1. Ga2Al2P3As (Pmm2): PET-OMat-S (machine-learned potential) bulk modulus K 74 GPa